First-principles data

Si<sub>0.5</sub>Ge<sub>0.5</sub>(100)-2×1 with one H saturating the dangling bond of each dimer atom, etch step (*Ge)(*Si)(*SiH)GeH + HF(g) → (*Ge)(*SiH)GeHF + *SiH (HF breaking the Ge-Si back bond), Ge centre, starting bond lengths Ge–H 1.54 Å, Ge–Si 2.40 Å, Ge–Si 2.46 Å, Ge–Ge 2.44 Å, 2.40 Å bond cleaved, surface area per cell 1.22 nm² by transition-state theory on HSE06-D3(BJ)//r2SCAN+rVV10 with a ωB97M-V cluster correction (remark: r2SCAN+rVV10 missed its lab check on barriers; one random arrangement of the alloy) → log10(r/s⁻¹) for barrier crossing per vacant site from the gas at 1 Torr and 25 °C -27.3, log10(r/s⁻¹) for barrier crossing per vacant site from the gas at 1 Torr and 250 °C -14.2, log10(r/s⁻¹) for barrier crossing per vacant site from the gas at 1 Torr and 600 °C -7.1, log10(k/s⁻¹) for barrier crossing from the adsorbed state at 25 °C -21.1, log10(k/s⁻¹) for barrier crossing from the adsorbed state at 250 °C -7.0
wurtzite AlN, Ca incorporated on the Al sublattice paired with an Al vacancy, total spin moment of 0 μB in the 0 charge state and 1 μB in the -1 charge state by r2SCAN (remark: a lower electronic state was found; the spin is unsure; such energies were too low in their lab check) → vertical photoluminescence energy for electron capture at charge 0 2.41 eV, vertical defect-to-conduction-band transition energy, initial charge -1 4.27 eV, vertical PL energy, valence band hole captured by the defect at q = -1 0.63 eV, vertical optical ionization energy, hole to the valence band, initial charge state 0 2.49 eV
cubic GaSb (space group #216), Te on Sb's site at the Sb core of the 90° Shockley partial, Burgers vector 1/6⟨112⟩, line along ⟨110⟩, glide plane (111), core structure: glide set, with the double-period reconstruction, one defect per 17.3 Å of line by r2SCAN (remark: this method missed its lab check in Si; includes the potential of a charged line, which depends on the cell) → binding energy to the dislocation (positive = attractive) at a Fermi level 0.07 eV above the VBM 0.35 eV, binding energy to the dislocation (positive = attractive) at a Fermi level 0.35 eV above the VBM 1.14 eV
hydroxyl-covered (0001) face of alpha-Al<sub>2</sub>O<sub>3</sub> with 15.3 bridged OH groups/nm², band of the antisymmetric C-H stretch of CH3 bonded to C (2 modes per cell) at the reacting site after the step O-H* + Ru(EtCp)2 → O-Ru(EtCp)* + EtCpH, in-plane cell area of 1.4 nm² by rev-vdW-DF2 (remark: the product may have lower forms) → mean length of the bonds involved in the stretch 1.102 Å
cubic Mo<sub>3</sub>Si (space group #223), Be incorporated on the Mo sublattice by r2SCAN → Be Bader charge 1.51 e, Be magnetic moment 0 Bohr magnetons, relaxation volume -4.1 Å3, closest Be-Mo contact 2.38 Å, closest Be-Si contact 2.62 Å
amorphous InGaZnO_x (In/Ga/Zn molar ratio 10/1/1), O atom (bonded to 2 In and 1 Ga; 3.24 Å from the defect) at an O vacancy (charge +2; the missing O was bonded to 2 In and 1 Zn; nearest metals Zn at 1.9 Å, In at 2.2 Å, In at 2.3 Å, In at 3.2 Å and In at 3.5 Å) by HSE06 on r2SCAN geometries (remark: such values missed their lab check; a learned potential made the glass) → ¹⁷O C_Q 5.04 MHz
SiH<sub>3</sub>CH<sub>3</sub> on Si-terminated C54 TiSi<sub>2</sub>(111) with 15.4 preadsorbed F atoms per nm², in-plane cell area 1.36 nm² by r2SCAN+rVV10//rev-vdW-DF2 (remark: the same calculation in rev-vdW-DF2 missed its lab check on clean surfaces; the surface itself rearranges; the layer rearranges into a lower form than its reference; the layer has a lower arrangement that the search missed; may include a further rebuilding of the surface; it binds differently on the clean surface) → E<sub>ads</sub> − E<sub>ads</sub>(clean surface), positive if weaker 0.19 eV
Si on W's site in amorphous W36Si14N50, mean over sites by RPBE on r2SCAN geometries (remark: not checked against measurements; a learned potential made the glass; sites were chosen for an easy hop of the host's atom) → binding energy with an adjacent tungsten vacancy, positive when binding is favorable 0.23 eV
gas-phase formation of Nb(C<sub>2</sub>H<sub>5</sub>)<sub>2</sub>F<sub>3</sub> and Zn(C<sub>2</sub>H<sub>5</sub>)F from Nb(C<sub>2</sub>H<sub>5</sub>)F<sub>4</sub> and Zn(C<sub>2</sub>H<sub>5</sub>)<sub>2</sub> via ligand exchange by PW6B95-D3(BJ)//ωB97X-D3(BJ) (remark: not checked against measurements) → ΔH<sub>rxn</sub> at 298 K 39.1 kJ/mol
Ag in place of one Ni atom 3.3 Å below the Ni/Si-terminated NiSi(010) surface, axes b < a < c by r2SCAN+rVV10 on rescaled rev-vdW-DF2 geometries (remark: the same calculation in rev-vdW-DF2 missed its lab check on pure metals) → E<sub>sub</sub> (Ag from Ag(s), Ni to FM Ni(s)) 2.45 eV, energy of segregation from the corresponding site 5.0 Å deep to this site (negative if favorable) -0.05 eV
single Fe adatom on the Nb(110) surface by r2SCAN+rVV10 (remark: this method missed its lab check on barriers; functionals disagree on its spin) → adatom migration barrier for hopping in the most favourable direction 0.286 eV
O diffusion from a deeper to a shallower site at Al/Ni-terminated NiAl(110), least strongly bound atom of the O adlayer (5.7 nm⁻², 4 per cell), from its lowest-energy site within 2.15 Å below the surface to its lowest-energy adsorption site, other adatoms remaining on the surface by BEEF-vdW on rescaled rev-vdW-DF2 geometries (remark: not checked against measurements; the saddle leads to a state with another adatom moved; not the effective barrier, as the route passes a lower minimum that would trap the atom) → transition-state energy relative to the initial state, excluding zero-point energy 0.39 eV
the reactant complex of the gas-phase protolysis RhCl(PF3)2 + H2O2 → Rh(OOH)(PF3)2 + HCl, singlet by ωB97X-D3(BJ) → H-Cl internuclear distance for the bond formed in going from reactants to products 2.14 Å, H–Cl Mayer BO (bond made in the reaction) 0.12
rearranged form of bare monoclinic HfO2(001), then modified (O replaced by 2 F: 8.5 per nm²), recoil ejection of HfF from the surface, kick along the outward normal to the group HfF as a whole, which has 1 Hf-O and 5 Hf-F bonds to the surface and whose Hf lies 1.57 Å below the highest atom, 1.06 nm² cell at 0 K, one trajectory after a recoil of 6.349 eV by r2SCAN molecular dynamics (remark: may be off, as the trajectory didn't conserve energy well) → emission angle θ with respect to the surface normal as the HfF<sub>4</sub> comes clear 24 degrees, translational kinetic energy of HfF<sub>4</sub> parallel to the surface at the moment of escape 0.10 eV, rotational and vibrational kinetic energy of HfF<sub>4</sub> on leaving the surface 0.44 eV, slab kinetic energy as HfF<sub>4</sub> clears the surface 1.23 eV, largest substrate-atom displacement u<sub>max</sub> at the instant the emitted HfF<sub>4</sub> gets clear 1.02 Å
CH_S in free-standing monolayer 1T-PtS<sub>2</sub> by rev-vdW-DF2 (remark: a lower bound, as the guest's own compounds aren't counted; not checked against measurements) → formation energy for q = 0, Pt-rich, with μ_C set by graphite and μ_H by H<sub>2</sub> gas 2.37 eV, formation energy for q = 0, S-rich, with μ_C set by graphite and μ_H by H<sub>2</sub> gas 2.87 eV
Si<sub>2</sub>H<sub>6</sub>* → SiH<sub>3</sub>SiH<sub>2</sub>* + H* on Ru(10-15) already carrying 8.9 × 10¹⁴ O adatoms/cm², in-plane cell area 1.35 nm² by rev-vdW-DF2 (remark: this method missed its lab check on clean surfaces' barriers; it may split as it lands; the search may have missed a lower arrangement of the layer; the barrier may be too low, as DFT didn't follow the whole path) → reaction barrier measured from the adsorbed reactant 0.06 eV
3C-SiC, interstitial N, q = +1, 2 unpaired spins, without phonon-carrier scattering by PBEsol (partly with r2SCAN force constants) + T-matrix and Boltzmann transport (remark: the same calculation in r2SCAN missed its lab check on dopants that give free carriers; the defect's scattering is probably a little low; leaves out scattering by the defect's spin or reorientation; may not be converged in the phonon mesh; from a small supercell, whose images affect the defect strongly) → n<sub>defect</sub> for a 10% reduction in κ<sub>L</sub> at room temperature 3.7e+18 cm^-3, n<sub>defect</sub> for a 50% reduction in κ<sub>L</sub> at room temperature 7.2e+19 cm^-3
H_Al in RhAl(110) (top surface layer, Al/Rh-terminated), side-of-vacancy site for H, vacancy formation energy included by rev-vdW-DF2 (remark: this method missed its lab check on pure metals) → replacement energy of Al by H, with ½ H<sub>2</sub>(g) as the H source and solid Al as the Al reservoir 2.45 eV, energy of segregation from the corresponding site 4.3 Å deep to this site (negative if favorable) -0.39 eV
antipolar orthorhombic Pbca HfO<sub>2</sub> with a lanthanum cation fraction of 6.25% and a compensating oxygen-vacancy concentration of 1.56% of O sites, -3% biaxial strain relative to the polar phase's (001) plane, lowest-energy orientation for this phase, one Hf<sub>30</sub>La<sub>2</sub>O<sub>63</sub> SQS cell by HSE06 on r2SCAN+rVV10 geometries (remark: not checked against measurements) → calculated bandgap energy (counting any defect levels) 5.2 eV
a-In-Ga-O (cation ratio In:Ga = 2:1), Ga atom (bonded to 5 O at 1.87 to 2.13 Å), undefected host, quenched structure no. 6 by r2SCAN (remark: such values missed their lab check; a learned potential made the glass; the sign means little, as η is near 1) → gallium-71 quadrupolar coupling C_Q -18.3 MHz, EFG asymmetry parameter η 0.91
Si<sub>4</sub>O<sub>5</sub>N<sub>2</sub> film on the Si(001) substrate, O atom (bonded to 2 Si at 1.61 to 1.65 Å with an angle of 153°; 2.4 Å from the defect's centre; 0.3 Å into the amorphous Si4O5N2 from the interface) at interstitial H (charge -1; 1.0 Å into the Si from the interface) in a stack by PBEsol ΔSCF on HSE06 geometries (remark: atoms' shifts narrowly missed their lab check; one small model of the interface; a bond of the stack has broken) → O 1s core-level shift relative to the same atom in the defect-free structure -0.36 eV, initial-state contribution to the O 1s core-level shift relative to the same atom without the defect -0.35 eV, final-state (screening) contribution to the O 1s binding energy shift relative to the same atom in the defect-free structure -0.01 eV
zinc blende InP, vacancy-mediated As diffusion on the P sublattice, path: the lowest for long-range travel, charge -1 by r2SCAN (remark: a rival form or path lies close; this method missed its lab check) → activation volume for migration (positive when the barrier increases with pressure) 6.9 Å3, strain derivative of the migration barrier for biaxial strain in the (001) plane (tensile positive), minimum over orientations -120 meV/%, dE_m/dε for in-plane biaxial strain, (001) plane (ε > 0 in tension, max. over orientations) 117 meV/%, min. dE_m/dε over orientations (uniaxial stress ∥ [110], tensile ε > 0) -97 meV/%, maximum strain derivative of the migration barrier over orientations, uniaxial stress along [110] (tensile strain positive) 95 meV/%
a-In-Zn-O (cation ratio In:Zn = 1:5), O atom (bonded to 4 Zn at 1.93 to 2.04 Å), undefected host, quenched structure no. 4 by HSE06 on r2SCAN geometries (remark: such values missed their lab check; a learned potential made the glass) → ¹⁷O C_Q -2.37 MHz
solid Cr(C4H7)(C5H5)(CO)2 (C4H7 has SMILES C=C([CH2-])C), molecular crystal, space group P21/c, 4 formula units per primitive cell by rev-vdW-DF2 (remark: this method missed its lab check on differences between like compounds; probably too high, as the crystal has no thermal expansion or disorder) → ΔS<sub>sub</sub>(298 K, 1 bar) 208 J/(mol K)
tetragonal NbAs (space group #109), free-standing 0.69 nm thick (100) film, 4 layers of atoms, upper face decorated with ordered oxygen adatoms (2.4 nm⁻²), J ∥ [010], T = 300 K by PBEsol on rescaled r2SCAN geometries (remark: not checked against measurements; a slightly lower magnetic state may exist) → Sharvin conductance per unit width 2.94 G₀/nm, ballistic Landauer conductance per cross-sectional area G/A 0.331 ×10¹⁵ S/m², (G<sub>bal</sub>/A)/(G<sub>bal</sub>/A)_bulk 6.10, σ/σ<sub>bulk</sub> (same constant τ) 2.41
Mn substituting for Si at the Σ3 (112)[1-10] symmetric tilt grain boundary in fluorite CoSi2, one solute atom per 1.04 nm² by RPBE (remark: not checked against measurements) → ΔE<sub>seg</sub> for the lowest-energy segregation site, bulk CoSi<sub>2</sub> substitutional reference (negative = attractive) -0.72 eV
amorphous In-Ga-Zn oxide (In:Ga:Zn = 5:1:6), Zn atom (bonded to 4 O; to 5 O without the defect; 3.72 Å from the defect) at an O vacancy holding two H (charge 0; as two H on metals; the missing O was bonded to 4 Zn; nearest metals Zn at 1.9 Å, Zn at 1.9 Å, Zn at 1.9 Å, Zn at 2.2 Å and Ga at 3.5 Å) by r2SCAN (remark: not checked against measurements; a learned potential made the glass; with the core hole its sign may differ) → initial-state zinc 1s core-electron binding energy minus its mean value in the film without defects 0.41 eV, ΔE<sub>B</sub>(Zn 1s, initial state) with respect to the same site in the defect-free cell 0.37 eV
clean (110) face of SnO<sub>2</sub> in the tetragonal rutile structure, etch step *SnCl2 + HCl(g) → *SnCl2-Cl + H (on 1 O) (HCl splitting its H-Cl bond; once the site has reacted with 2 HCl), simulation cell of 1.29 nm² by r2SCAN+rVV10 (remark: a surface atom is also pulled from its site; other bonds change too; sensitive to the slab's thickness; the product isn't quite the equation's) → ΔZPE of reaction, from isolated reactants to product 0.14 eV
amorphous InGaZnO_x (In/Ga/Zn molar ratio 2/3/1), O atom (neighbours Ga at 1.83 Å (which has 4 O), Zn at 1.89 Å (5 O), In at 2.16 Å (5 O); 2.97 Å from the defect) at an O vacancy (charge 0; the missing O was bonded to 2 In and 1 Ga; nearest metals Ga at 1.5 Å, In at 2.4 Å, In at 2.5 Å, Zn at 2.9 Å and Ga at 2.9 Å) by r2SCAN (remark: such values missed their lab check; a learned potential made the glass; the sign means little, as η is near 1) → ¹⁷O C_Q 4.40 MHz, EFG asymmetry parameter η 0.97
IrO2 (space group P42/mnm), Pt migration by the interstitial mechanism by optB86b-vdW on r2SCAN geometries (remark: not checked against measurements; a structure wasn't relaxed in its final electronic state) → diffusion barrier along [001] 0.37 eV, migration energy for three-dimensional diffusion 2.00 eV, transition-state solution energy of Pt, highest saddle, vs. elemental bulk Pt 6.55 eV
vacuum-separated Hf<sub>0.5</sub>Zr<sub>0.5</sub>O<sub>2</sub> (001) slab containing 6 cation planes and constructed from the non-centrosymmetric orthorhombic structure (space group Pca2_1), P ∥ c, Hf/Zr layer-ordered, 1×2 supercell, passivated by 2 OH⁻ on the +P face and 2 H⁺ on the −P face, 1 Be_Hf + 1 V_O per 53 Å², dopants in the top cation layer of the +P face by r2SCAN on r2SCAN+rVV10 geometries (remark: not checked against measurements; includes a lasting rearrangement of the host) → solution energy per Be, taking up wurtzite BeO and giving off monoclinic HfO<sub>2</sub> 0.727 eV per Be
amorphous Ga-Zn oxide (Ga:Zn = 1:1), O atom (bonded to 2 Ga and 1 Zn; 3.55 Å from the defect) at an O vacancy holding one H (charge -1; as H on metal; the missing O was bonded to 2 Ga and 1 Zn; nearest metals Ga at 1.9 Å, Zn at 2.1 Å, Ga at 2.6 Å, Zn at 3.0 Å and Zn at 3.1 Å) by r2SCAN (remark: not checked against measurements; a learned potential made the glass; metals trap two of the electrons; without the cell's charged background, about 0.2 eV higher per unit of positive charge; with the core hole its sign may differ) → initial-state oxygen 1s core-electron binding energy minus its mean value in the film without defects -0.44 eV, ΔE<sub>B</sub>(O 1s, initial state) with respect to the same site in the defect-free cell -0.45 eV